DFT results

According to GGA-PBEsol, CoFeSc4 (P4/mmm, tetragonal) (remark: without LO-TO splitting) has a top optical phonon of 282 cm⁻¹.
At the GGA-PBEsol level, Ir3PuB2 (P6/mmm, hexagonal) (remark: without LO-TO splitting) shows a top optical phonon of 654 cm⁻¹.